DFT results

When the Si–O bond-breaking reaction of Si(OH)3-OAl(OH)2(H2O) (a molecular model of aluminum silicate) with HF and H3O⁺ acting together in water (3 additional explicit water molecules, 1 M preassociated etchant, associative pathway) is calculated with ωB97M-V/SMD//B3LYP-D4 (remark: this method missed its lab check; includes the metal's uptake of water; the metal may hold too few waters; forms with a further bridge, which can be much lower, were left out), the free energy of the pre-reaction complex with respect to the isolated reactants at 25 °C is -46.4 kJ/mol, the Gibbs energy of activation Δ‡G for TS1 measured from the isolated reactants (formation of the Si-F bond, 25 °C) is -4.0 kJ/mol, the free energy of intermediate 1 (adduct) at 25 °C with respect to the separated reactants is -9.9 kJ/mol, the relative Gibbs energy of TS2 (hydrogen transfer, 25 °C, separated reactants as zero) is 15.2 kJ/mol, the Gibbs energy ΔG of the 2nd intermediate (addition complex) relative to the infinitely separated reactants at 25 °C is -26.1 kJ/mol and the ΔG‡ for Si-O bond cleavage via TS3 measured from the separated reactants at 25 °C is -15.2 kJ/mol.
We ran ωB97M-V/C-PCM//B3LYP-D4 on the splitting of the Zr–N bond of Zr(OH)3-NHZr(OH)3 (a molecular model of the oxidised surface of zirconium nitride) on reaction with HF in water (3 extra explicit H2O, [etchant] = 1 M, incoming ligand coordinates to the metal first) (remark: this method missed its lab check; includes the metal's uptake of water; the metal may hold too few waters; forms with a further bridge, which can be much lower, were left out) and found that its free energy of the pre-reaction complex with respect to the isolated reactants at 25 °C is -184.1 kJ/mol, its Gibbs energy of activation Δ‡G for TS1 measured from the isolated reactants (formation of the Zr-F bond, 25 °C) is -166.5 kJ/mol, its ΔG(separated reactants → intermediate) at 25 °C, with the bond still intact and a new ligand other than water on the metal is -224.9 kJ/mol and its ΔG of the product complex vs. separated reactants (25 °C) is -285.2 kJ/mol.
We ran ωB97M-V/C-PCM//B3LYP-D4 on the aqueous Ge(OH)F2-OGe(OH)3 + H3PO4 reaction (Ge–O cleavage, GeO2 cluster model) (microsolvated by 3 extra waters, 1 mol/L etchant, associative route) (remark: this method missed its lab check) and found that its free energy of the pre-reaction complex with respect to the isolated reactants at 25 °C is 10.5 kJ/mol, its Gibbs energy of activation Δ‡G for TS1 measured from the isolated reactants (formation of the Ge-O bond, 25 °C) is 7.9 kJ/mol, its free energy of intermediate 1 (adduct) at 25 °C with respect to the separated reactants is -13.2 kJ/mol, its free energy of the second transition state (formation of the Ge–O bond) relative to the isolated reactants at 25 °C is -5.1 kJ/mol, its Gibbs energy ΔG of the 2nd intermediate (addition complex) relative to the infinitely separated reactants at 25 °C is -10.4 kJ/mol and its ΔG(TS3, H transfer) vs. separated reactants at 25 °C is 4.5 kJ/mol.
We ran PBE0-D3(BJ)/SMD//B3LYP-D4 on the combined attack of HF and H3O⁺ in water that cleaves the Nb–N bond of the oxidized niobium nitride surface model NbO(OH)2-NHNbO(OH)2 (via initial addition of the incoming ligand to the metal, 1 M etchant as a preformed complex, 3 added explicit waters) (remark: this method missed its lab check; includes the metal's uptake of water; the metal may hold too few waters; forms with a further bridge, which can be much lower, were left out) and found that its free energy of the pre-reaction complex with respect to the isolated reactants at 25 °C is -60.6 kJ/mol, its Gibbs free energy difference ΔG at 25 °C of transition state 1 (Nb-F formation accompanied by H transfer) with respect to the sum of the isolated reactants is -44.6 kJ/mol, its ΔG(separated reactants → intermediate) at 25 °C, with the bond still intact and a new ligand other than water on the metal is -97.3 kJ/mol, its Gibbs energy at 25 °C of the second transition state, where the niobium–nitrogen bond breaks, referenced to infinitely separated reactants is -57.0 kJ/mol and its ΔG of the product complex vs. separated reactants (25 °C) is -154.3 kJ/mol.
We ran PBE0-D3(BJ)/SMD//B3LYP-D4 on the aqueous scission of the germanium–oxygen bond in GeCl2(OH)-OGeH3 (a molecular model for GeO2) by HF in the presence of H3O⁺ (3 additional explicit water molecules, 1 M preassociated etchant, associative pathway) (remark: this method missed its lab check) and found that its free energy of the pre-reaction complex with respect to the isolated reactants at 25 °C is 24.4 kJ/mol, its Gibbs free energy difference ΔG at 25 °C of transition state 1 (Ge-F formation accompanied by H transfer) with respect to the sum of the isolated reactants is 45.2 kJ/mol, its free energy of intermediate 1 (adduct) at 25 °C with respect to the separated reactants is 31.7 kJ/mol, its Gibbs energy ΔG of the 2nd intermediate (addition complex) relative to the infinitely separated reactants at 25 °C is 21.3 kJ/mol and its ΔG of the product complex vs. separated reactants (25 °C) is 25.9 kJ/mol.
We ran ωB97M-V/C-PCM//B3LYP-D4 on the aqueous oxidation of the Si-Si bond of SiH2(OH)-SiH2CH3 (a cluster model of carbon-doped silicon) by peracetic acid (with 3 extra water molecules treated explicitly, 1 mol L⁻¹ etchant, oxidation via a multistep mechanism) (remark: this method missed its lab check) and found that its free energy of the pre-reaction complex with respect to the isolated reactants at 25 °C is 23.1 kJ/mol, its free energy of intermediate 1 (adduct) at 25 °C with respect to the separated reactants is 86.1 kJ/mol, its Gibbs energy ΔG of the 2nd intermediate (addition complex) relative to the infinitely separated reactants at 25 °C is 35.9 kJ/mol, its Gibbs energy of the third transition state relative to the separated reactants (2 Si-O bonds form, Si-Si breaks and O-O breaks, 25 °C) is 80.5 kJ/mol and its ΔG of the product complex vs. separated reactants (25 °C) is -533.3 kJ/mol.
We ran ωB97M-V/SMD//B3LYP-D4 on the wet-etch reaction in which HF in water breaks the Si-Si bond of silicon modeled as a Si(OH)3-SiH3 cluster (microsolvated by 4 extra waters, 1 mol/L etchant, associative route) (remark: this method missed its lab check) and found that its free energy of the pre-reaction complex with respect to the isolated reactants at 25 °C is 20.0 kJ/mol, its Gibbs energy of activation Δ‡G for TS1 measured from the isolated reactants (formation of the Si-F bond, 25 °C) is 58.2 kJ/mol, its free energy of intermediate 1 (adduct) at 25 °C with respect to the separated reactants is 37.2 kJ/mol, its ΔG‡ of TS2 (Si–Si scission, 25 °C) measured from the separated reactants is 66.0 kJ/mol, its Gibbs free energy change at 25 °C from the separated reactants to the second intermediate, with the bond broken and a new group bonded to the central atom is 54.3 kJ/mol and its ΔG(TS3, H transfer) vs. separated reactants at 25 °C is 58.8 kJ/mol.
We ran r2SCAN-D4/SMD//B3LYP-D4 on the aqueous cleavage of the Sn-O bond of Sn(OH)3-OGa(OH)2(H2O) (a cluster model of an oxide of In, Ga, Zn or Sn, such as IGZO or ITO) by HF (3 extra explicit H2O, [etchant] = 1 M, incoming ligand coordinates to the metal first) (remark: this method missed its lab check; includes the metal's uptake of water; the metal may hold too few waters; forms with a further bridge, which can be much lower, were left out) and found that its free energy of the pre-reaction complex with respect to the isolated reactants at 25 °C is -75.8 kJ/mol, its Gibbs energy of activation Δ‡G for TS1 measured from the isolated reactants (formation of the Sn-F bond, 25 °C) is -33.6 kJ/mol, its ΔG(separated reactants → intermediate) at 25 °C, with the bond still intact and a new ligand other than water on the metal is -101.5 kJ/mol, its Gibbs energy at 25 °C of the second transition state, where the tin–oxygen bond breaks, referenced to infinitely separated reactants is -49.6 kJ/mol and its ΔG of the product complex vs. separated reactants (25 °C) is -91.5 kJ/mol.
We ran PBE0-D3(BJ)/SMD//B3LYP-D4 on the aqueous Ga(OH)F(H2O)-OGa(OH)2(H2O) + H2O2 reaction (Ga–O cleaved, etchant O–O bond preserved, Ga2O3 cluster model) (3 extra explicit H2O, [etchant] = 1 M, incoming ligand coordinates to the metal first) (remark: this method missed its lab check; includes the metal's uptake of water; the metal may hold too few waters; forms with a further bridge, which can be much lower, were left out) and found that its free energy of the pre-reaction complex with respect to the isolated reactants at 25 °C is -4.5 kJ/mol, its Gibbs energy of activation Δ‡G for TS1 measured from the isolated reactants (formation of the Ga-O bond, 25 °C) is 8.9 kJ/mol, its ΔG(separated reactants → intermediate) at 25 °C, with the bond still intact and a new ligand other than water on the metal is 2.8 kJ/mol, its Gibbs energy at 25 °C of the second transition state, where the gallium–oxygen bond breaks, referenced to infinitely separated reactants is 41.4 kJ/mol and its ΔG of the product complex vs. separated reactants (25 °C) is 4.2 kJ/mol.
We ran r2SCAN-D4/SMD//B3LYP-D4 on the aqueous cleavage of the Si-O bond of SiF3-OSi(OH)F2 (a cluster model of SiO2) by HF (3 further explicit waters, etchant at 1 mol/L, associative path) (remark: this method missed its lab check) and found that its free energy of the pre-reaction complex with respect to the isolated reactants at 25 °C is 12.2 kJ/mol, its Gibbs free energy difference ΔG at 25 °C of transition state 1 (Si-F formation accompanied by H transfer) with respect to the sum of the isolated reactants is 14.3 kJ/mol, its free energy of intermediate 1 (adduct) at 25 °C with respect to the separated reactants is -15.2 kJ/mol, its free energy of the second transition state (formation of the Si–O bond) relative to the isolated reactants at 25 °C is 4.0 kJ/mol, its Gibbs energy ΔG of the 2nd intermediate (addition complex) relative to the infinitely separated reactants at 25 °C is 3.1 kJ/mol and its relative free energy ΔG of the adduct INT3 at 25 °C with the separated reactants as reference is -11.2 kJ/mol.
When the aqueous cleavage of the Si-O bond of Si(CH2SiH3)(OH)2-OSiH3 (a cluster model of a low-k film or a silane's monolayer) by HF (microsolvated by 3 extra waters, 1 mol/L etchant, associative route) is calculated with LC-ωPBE-D3(BJ)/SMD//B3LYP-D4 (remark: this method missed its lab check), the free energy of the pre-reaction complex with respect to the isolated reactants at 25 °C is 20.7 kJ/mol, the G(TS1) − ΣG(isolated reactants) at 25 °C (Si–F bond formation and 2 H transfers) is 63.3 kJ/mol, the free energy of intermediate 1 (adduct) at 25 °C with respect to the separated reactants is 65.1 kJ/mol, the Gibbs energy ΔG of the 2nd intermediate (addition complex) relative to the infinitely separated reactants at 25 °C is 47.5 kJ/mol and the ΔG of the product complex vs. separated reactants (25 °C) is 17.8 kJ/mol.
When the aqueous cleavage of the Al-N bond of [Al(OH)3-NH2]⁻ (a cluster model of AlN in an alkali) by HF with H3O⁺ (3 further explicit waters, etchant at 1 mol/L, its parts already together, a path on which the metal first binds the new group) is calculated with ωB97M-V/C-PCM//B3LYP-D4 (remark: this method missed its lab check; includes the metal's uptake of water; the metal may hold too few waters), the free energy of the pre-reaction complex with respect to the isolated reactants at 25 °C is -149.6 kJ/mol, the G(TS1) − ΣG(isolated reactants) at 25 °C (Al–F bond formation and 3 H transfers) is -134.6 kJ/mol, the ΔG(separated reactants → intermediate) at 25 °C, with the bond still intact and a new ligand other than water on the metal is -200.6 kJ/mol, the Gibbs energy at 25 °C of the second transition state, where the aluminum–nitrogen bond breaks, referenced to infinitely separated reactants is -177.0 kJ/mol and the ΔG of the product complex vs. separated reactants (25 °C) is -214.4 kJ/mol.
When the aqueous oxidation of the Si-As bond of Si(OH)3-AsH2 (a cluster model of arsenic-doped silicon) by peracetic acid (with 3 extra water molecules treated explicitly, 1 mol L⁻¹ etchant, oxidation via a multistep mechanism) is calculated with PBE0-D3(BJ)/SMD//B3LYP-D4 (remark: this method missed its lab check), the free energy of the pre-reaction complex with respect to the isolated reactants at 25 °C is 16.7 kJ/mol, the Gibbs energy of the first transition state relative to the separated reactants (As-O forms and O-O breaks, 25 °C) is 66.4 kJ/mol, the Gibbs energy of the first intermediate relative to the separated reactants (with the bond whole after the oxidant has split, 25 °C) is -257.3 kJ/mol, the free energy of the second transition state (formation of the Si–O bond) relative to the isolated reactants at 25 °C is -230.4 kJ/mol, the Gibbs energy of the second intermediate relative to the separated reactants (adduct after the oxidant has split, 25 °C) is -243.2 kJ/mol and the ΔG‡ for Si-As bond cleavage via TS3 measured from the separated reactants at 25 °C is -236.7 kJ/mol.
When the aqueous cleavage of the Si-O bond of SiF-O at a corner of the cage Si4O6, whose other corners bear H (a cluster model of SiO2) by HF with H3O⁺ (3 additional explicit water molecules, 1 M preassociated etchant, associative pathway) is calculated with LC-ωPBE-D3(BJ)/SMD//B3LYP-D4 (remark: this method missed its lab check), the free energy of the pre-reaction complex with respect to the isolated reactants at 25 °C is 37.4 kJ/mol, the Gibbs free energy difference ΔG at 25 °C of transition state 1 (Si-F formation accompanied by H transfer) with respect to the sum of the isolated reactants is 50.0 kJ/mol, the free energy of the adduct intermediate relative to the isolated reactants at 25 °C is 29.0 kJ/mol and the ΔG of the product complex vs. separated reactants (25 °C) is -49.2 kJ/mol.
When the OH⁻-induced splitting of the Si–N bond of the water-solvated silicon nitride cluster Si(NH2)(OH)2-NH2 (microsolvated by 3 extra waters, 1 mol/L etchant, associative route) is calculated with ωB97M-V/SMD//B3LYP-D4 (remark: this method missed its lab check), the free energy of the pre-reaction complex with respect to the isolated reactants at 25 °C is 2.3 kJ/mol, the Gibbs free energy difference ΔG at 25 °C of transition state 1 (Si-O formation accompanied by H transfer) with respect to the sum of the isolated reactants is 48.0 kJ/mol, the free energy of intermediate 1 (adduct) at 25 °C with respect to the separated reactants is 24.2 kJ/mol, the relative Gibbs energy of TS2 (hydrogen transfer, 25 °C, separated reactants as zero) is 35.9 kJ/mol, the Gibbs energy ΔG of the 2nd intermediate (addition complex) relative to the infinitely separated reactants at 25 °C is 10.2 kJ/mol and the ΔG(TS3, H transfer) vs. separated reactants at 25 °C is 17.6 kJ/mol.
When F⁻-mediated splitting of Si(GeH3)2(OH)-GeH3 (SiGe model cluster) at its Si–Ge bond under aqueous conditions (microsolvated by 3 extra waters, 1 mol/L etchant, associative route) is calculated with r2SCAN-D4/SMD//B3LYP-D4 (remark: this method missed its lab check), the free energy of the pre-reaction complex with respect to the isolated reactants at 25 °C is 14.7 kJ/mol, the Gibbs energy of activation Δ‡G for TS1 measured from the isolated reactants (formation of the Si-F bond, 25 °C) is 42.7 kJ/mol, the free energy of intermediate 1 (adduct) at 25 °C with respect to the separated reactants is 30.4 kJ/mol, the Gibbs free energy change at 25 °C from the separated reactants to the second intermediate, with the bond broken and a new group bonded to the central atom is 41.7 kJ/mol, the ΔG(TS3, H transfer) vs. separated reactants at 25 °C is 29.4 kJ/mol and the ΔG of the product complex vs. separated reactants (25 °C) is -40.5 kJ/mol.
We ran r2SCAN-D4/SMD//B3LYP-D4 on hydrolytic Si–F scission in Si(OH)3-F by H3O⁺ under acidic aqueous conditions (microsolvated by 3 extra waters, 1 mol/L etchant, associative route) (remark: this method missed its lab check; probably too high, as the hydronium must stay beside the bond) and found that its free energy of the pre-reaction complex with respect to the isolated reactants at 25 °C is 23.1 kJ/mol, its Gibbs energy of activation Δ‡G for TS1 measured from the isolated reactants (formation of the Si-O bond, 25 °C) is 58.5 kJ/mol, its free energy of the adduct intermediate relative to the isolated reactants at 25 °C is 56.1 kJ/mol, its G(TS2) − ΣG(isolated reactants) for Si–F bond breaking with 2 H transfers at 25 °C is 90.5 kJ/mol and its ΔG of the product complex vs. separated reactants (25 °C) is 54.1 kJ/mol.
When the aqueous Si(OH)3-N(CH3)2 + HF reaction (Si–N cleavage, SiCN cluster model) (microsolvated by 3 extra waters, 1 mol/L etchant, associative route) is calculated with PBE0-D3(BJ)/SMD//B3LYP-D4 (remark: this method missed its lab check), the free energy of the pre-reaction complex with respect to the isolated reactants at 25 °C is -20.2 kJ/mol, the Gibbs energy of activation Δ‡G for TS1 measured from the isolated reactants (formation of the Si-F bond, 25 °C) is -0.2 kJ/mol, the free energy of the adduct intermediate relative to the isolated reactants at 25 °C is -47.1 kJ/mol, the free-energy change from the separated reactants to the second transition state (Si–N bond scission accompanied by hydrogen transfer) at 25 °C is -31.1 kJ/mol and the ΔG of the product complex vs. separated reactants (25 °C) is -77.7 kJ/mol.
When the aqueous cleavage of the Si-Si bond of Si(AsH2)(SiH3)(OH)-SiH3 (a cluster model of silicon with arsenic) by HF (microsolvated by 3 extra waters, 1 mol/L etchant, associative route) is calculated with PBE0-D3(BJ)/SMD//B3LYP-D4 (remark: this method missed its lab check), the free energy of the pre-reaction complex with respect to the isolated reactants at 25 °C is 11.9 kJ/mol, the G(TS1) − ΣG(isolated reactants) at 25 °C (Si–F bond formation and 2 H transfers) is 58.4 kJ/mol, the free energy of the adduct intermediate relative to the isolated reactants at 25 °C is 47.2 kJ/mol, the TS2 free energy relative to the sum of the isolated reactants (Si-Si breaking, transfer of 2 H, T = 25 °C) is 97.9 kJ/mol and the ΔG of the product complex vs. separated reactants (25 °C) is -65.2 kJ/mol.
When the attack of HF in water that breaks the Ge-Ge bond of GeH(SiH3)2-GeH3 (a model cluster for SiGe) (3 additional explicit water molecules, 1 M etchant, direct pathway without adduct formation) is calculated with ωB97M-V/C-PCM//B3LYP-D4 (remark: this method missed its lab check), the free energy of the pre-reaction complex with respect to the isolated reactants at 25 °C is 42.7 kJ/mol, the ΔG(separated reactants → TS, 25 °C) for concerted Ge–F formation, Ge–Ge cleavage and 4 H transfers is 178.4 kJ/mol and the ΔG of the product complex vs. separated reactants (25 °C) is 48.8 kJ/mol.
When the aqueous cleavage of the Si-O bond of Si(OH)3-OH by H3PO4 with H3O⁺ (3 further explicit waters, etchant at 1 mol/L, its parts already together, associative path) is calculated with r2SCAN-D4/SMD//B3LYP-D4 (remark: this method missed its lab check), the free energy of the pre-reaction complex with respect to the isolated reactants at 25 °C is 7.7 kJ/mol, the free energy of the adduct intermediate relative to the isolated reactants at 25 °C is 37.8 kJ/mol, the Gibbs energy at 25 °C of the second transition state, where the silicon–oxygen bond breaks, referenced to infinitely separated reactants is 44.2 kJ/mol and the ΔG of the product complex vs. separated reactants (25 °C) is 7.7 kJ/mol.
We ran ωB97M-V/C-PCM//B3LYP-D4 on OH⁻ attack on a WO2(OH)-OWO2OH cluster representing WO3 with W–O bond rupture in aqueous medium (2 additional explicit water molecules, 1 M etchant, hydrolysis) (remark: this method missed its lab check; includes the metal's uptake of water; the metal may hold too few waters; forms with a further bridge, which can be much lower, were left out) and found that its free energy of the pre-reaction complex with respect to the isolated reactants at 25 °C is -128.6 kJ/mol, its ΔG(separated reactants → TS) at 25 °C for W–O rupture is -134.2 kJ/mol and its ΔG of the product complex vs. separated reactants (25 °C) is -131.3 kJ/mol.
We ran LC-ωPBE-D3(BJ)/SMD//B3LYP-D4 on the aqueous cleavage of the Si-O bond of Si(OH)-O at a corner of the prism Si6O9, on the edge between its two triangles, whose other corners bear H (a cluster model of SiO2) by water (associative mechanism, in pure water, 3 extra water molecules treated explicitly) (remark: this method missed its lab check) and found that its free energy of the pre-reaction complex with respect to the isolated reactants at 25 °C is 15.2 kJ/mol, its Gibbs energy of activation Δ‡G for TS1 measured from the isolated reactants (formation of the Si-O bond, 25 °C) is 50.2 kJ/mol, its free energy of intermediate 1 (adduct) at 25 °C with respect to the separated reactants is 43.4 kJ/mol, its Gibbs energy ΔG of the 2nd intermediate (addition complex) relative to the infinitely separated reactants at 25 °C is 73.9 kJ/mol, its Gibbs free energy of the third transition state (Si–O cleavage with 2 H transfers) relative to the separated reactants at 25 °C is 94.9 kJ/mol and its ΔG of the product complex vs. separated reactants (25 °C) is 15.0 kJ/mol.
When the aqueous cleavage of the Si-N bond of SiCl(OH)2-NHSiH3 (a cluster model of nitride with leftover Cl) by HF (microsolvated by 3 extra waters, 1 mol/L etchant, associative route) is calculated with ωB97M-V/C-PCM//B3LYP-D4 (remark: this method missed its lab check), the free energy of the pre-reaction complex with respect to the isolated reactants at 25 °C is 20.6 kJ/mol, the G(TS1) − ΣG(isolated reactants) at 25 °C (Si–F bond formation and 2 H transfers) is 50.8 kJ/mol, the free energy of intermediate 1 (adduct) at 25 °C with respect to the separated reactants is 19.5 kJ/mol, the Gibbs energy ΔG of the 2nd intermediate (addition complex) relative to the infinitely separated reactants at 25 °C is -19.5 kJ/mol, the ΔG‡ for Si-N bond cleavage via TS3 measured from the separated reactants at 25 °C is 0.1 kJ/mol and the ΔG of the product complex vs. separated reactants (25 °C) is -54.4 kJ/mol.